crystal & space group & system & measured & theory & remark & surface energy per unit area [J/m²] \\
\hline
TiMo & Cmmm, #65 & (010) surface, 11.6 Å film & - & LDA & - & 2.6 \\
PdSn4 & Ccce, #68 & (110) surface, 11.2 Å film & - & PET-OMAD-S (machine-learned potential) & - & 0.7 \\
Pb2SeS & P4/mmm, #123 & (110) surface, 12.2 Å film & - & MACE-MPA-0 (machine-learned potential) & - & 0.1 \\
Zn6TeS2Se3 & C2, #5 & (100) surface, 17.9 Å film & - & Stillinger-Weber (force field) & - & 1.0 \\
GeSiO4 & P21/c, #14 & (001) surface, 9.4 Å film & - & PET-OMAD-S (machine-learned potential) & - & 1.8 \\
CoPdNi & I4mm, #107 & (100) surface, 6.6 Å film & - & PBE & - & 1.9 \\
FeB4 & Pnnm & (010) surface, 7.9 Å film & - & PBEsol & doubtful & 3.9 \\
ScGa3C3 & P-6m2 & (11-20) surface, 8.6 Å film & - & PBEsol & - & -0.1 \\
Ti2CO & R-3m & (11-20) surface, 9.0 Å film & - & PBEsol & - & 2.8 \\
Ga2AlAs2Sb & I-4m2, #119 & (100) surface, 4.2 Å film & - & PET-OMAD-S (machine-learned potential) & - & 0.5 \\
In & I4/mmm & (001) surface, 6.7 Å film & In (I4/mmm): mean surface energy 0.63 J/m² (generally measured just below melting point) & PET-OMat-S (machine-learned potential) & - & 0.3 \\
CuPt-ordered In2PAs & R3m & (11-20) surface, 8.5 Å film & - & PET-MAD-S 1.6+D3(BJ) (machine-learned potential) & - & 0.8 \\
HFeSe2 & Pnnm, #58 & (010) surface, 5.9 Å film & - & LDA & doubtful: it includes the strain energy of another functional's geometry & 0.8 \\
Mg3RuC4 & Immm, #71 & (100) surface, 8.5 Å film & - & PW91 & doubtful: it includes the strain energy of another functional's geometry & 1.2 \\
WGeSi & I4mm, #107 & (110) surface, 4.6 Å film & - & PBE & doubtful: it includes the strain energy of another functional's geometry & 1.8 \\
AgCuCl2 & P3m1 & (11-20) surface, 5.9 Å film & - & PBEsol & doubtful: it includes the strain energy of another functional's geometry & 0.0 \\